Pt6AgZn in P4/mmm, +0.5% uniaxial strain along [100] / PET-OMAD-S (machine-learned potential) / energy relative to the unstrained structure: 0.134 meV atom⁻¹ / longitudinal stress in uniaxial tension (+) or compression (−): 0.574 GPa
layered perovskite Sr2VO4, (110) biaxial strain, ε = +0.75% / PET-OMat-S (machine-learned potential) / energy relative to the unstrained structure: 1.168 meV atom⁻¹ / average in-plane stress (tensile positive): 1.781 GPa
Li2ZnTiH8 in P-1, uniaxial strain ε = -1.5% along [001] / DFT-PBEsol / energy relative to the unstrained structure: 0.234 meV atom⁻¹ / longitudinal stress in uniaxial tension (+) or compression (−): -0.397 GPa
Cd4SeTe3 in Cm, (100) biaxial strain, ε = -2.4% / PET-OMat-S (machine-learned potential) / energy relative to the unstrained structure: 8.715 meV atom⁻¹ / average in-plane stress (tensile positive): -1.705 GPa
GeSn4 in R-3m, uniaxial strain ε = +2.4% along [010] / GFN1-xTB (tight binding) / energy relative to the unstrained structure: 2.894 meV atom⁻¹ / longitudinal stress in uniaxial tension (+) or compression (−): 1.129 GPa
BiSb3Se3Te3 in R3m, -1.6% uniaxial strain along [100] / PET-MAD-S 1.6+D3(BJ) (machine-learned potential) / energy relative to the unstrained structure: 1.263 meV atom⁻¹ / longitudinal stress in uniaxial tension (+) or compression (−): -0.831 GPa
In3GaN4 in Pm, +2.4% shear, axes [010] and [100] / DFT-PBEsol / energy relative to the unstrained structure: 1.386 meV atom⁻¹ / shear stress σs: 1.285 GPa
TaNbN2 in C2, uniaxial strain ε = -2.4% along [100] / PET-OMat-S (machine-learned potential) / energy relative to the unstrained structure: 10.69 meV atom⁻¹ / longitudinal stress in uniaxial tension (+) or compression (−): -13.27 GPa